CsMn2Au4Zn2 [C2/m] was studied in r2SCAN, where its largest atomic moment equals 4.11 μB, its magnetisation equals 0.00 T, its size of the spin polarisation at Fermi level equals 0.0 % and its lead of parallel spins over the best other order equals -91 meV per magnetic atom.
NaTaSb2O6 [P-31c] was studied in r2SCAN, where its net moment equals 0.00 μB per atom.
Within r²SCAN+rVV10, Cr5O12Cl3 [R3] (remark: the magnetic order is undecided) is found to have a net moment of 0.15 μB per atom.
Cs2VP2 [Ibam] was studied in HSE06, where its theoretical band gap equals 0.66 eV.
Within r2SCAN, Ca3Mn2B10 [P2/m] (nonmagnetic calculation) is found to have a density of 3.71 g/cm³, a cohesive energy of 5.23 eV/atom and a states at Fermi level of 0.27 per eV per atom.
Within r2SCAN, Sc7Zr2Cl11 [Amm2] is found to have a density of 2.70 g/cm³, an energy above competing phases of 116 meV/atom, a cohesive energy of 4.43 eV/atom and a states at Fermi level of 0.32 per eV per atom.
Ti3B5C [P-62m] was studied in PBE, where its energy of formation equals -0.89 eV per atom.
Within PBE, PbGa2O4 [Ama2] is found to have a density of 6.14 g/cm³ and a cohesive energy of 4.60 eV/atom.
Within HSE06, LiTlMoO4 [P63] is found to have a theoretical least direct gap of 5.07 eV.
Within HSE06, As2Se3 [C2/m] is found to have a theoretical band gap of 1.06 eV. In the lab, As2Se3 (amorphous) shows an optical gap of 1.76 eV (Tauc plot).
Within PBE, Li2(N3)Cl [P21/m] is found to have a shear modulus of 5 GPa and a Young's modulus of 12 GPa.
Within PBE against the same mixture, ThPtGe [P6_3mc] (compare: mixture) is found to have an energy in PBE above the mixture of its competing phases of -78 meV per atom.